Simulation summary

| Formula | Symmetry | Functional | Result |
|---|---|---|---|
| KTlHgF6 | P312 | r²SCAN | energy above hull 54 meV/atom; cohesive energy 3.06 eV/atom; density 5.52 g/cm³; formation energy with spin-orbit coupling -2.073 eV/atom |
| K3YNp2Te6 | C2/m | r2SCAN+rVV10 | mean electron mass 0.57 m_e |
| BaAu6Bi2 | Immm | r2SCAN+rVV10 | quadrupole coupling size (Bi) 429 MHz; highest NQR line (Bi) 70.0 MHz |
| FeTi6N4 | Cmcm | r²SCAN | plasma frequency 3.23 eV; rms Fermi velocity 3.24 ×10⁵ m/s; resistivity times mean free path 16.2 ×10⁻¹⁶ Ω m²; lowest plasma frequency 2.76 eV; highest plasma frequency 3.53 eV; resistivity times mean free path along best axis 14.0 ×10⁻¹⁶ Ω m² |
| AgAsS2O8 | R-3 | r2SCAN shifted to the HSE06 gap | refractive index at 589 nm (across c) 1.95; refractive index at 589 nm (along c) 1.98 |
| Y6CoI10 | P-1 | r2SCAN+rVV10 shifted to the HSE06 gap | refractive index at long wavelengths 2.60; electronic permittivity 6.78; refractive index at 589 nm 2.36; birefringence at long wavelengths 0.144; birefringence at 589 nm 0.470; onset of direct absorption at 1 per μm 0.76 eV |
| Fe2ZrGa | Pmma | r²SCAN | energy of formation -0.26 eV/atom |
| PdTiSe4 | P2/m | r2SCAN+rVV10 | elastic constant (C46) 7.1 GPa |
| Cs3Fe2Cl9 | P63/mmc | HSE06 | calculated band gap 3.15 eV |
| ordered BaSn0.5Ge1.5 | Fmmm | r²SCAN | wavelength (dip in reflectance) 540 nm; reflectance (dip in reflectance) 37 % |
| RbNa2Tl3Cl6 | C2/m | r2SCAN+rVV10 | distance to the next valence band 0.26 eV |
| WFeRhPt | I-4m2 | r²SCAN | states at Fermi level with spin-orbit coupling 0.42 per eV per atom; cohesive energy with spin-orbit coupling 5.88 eV/atom |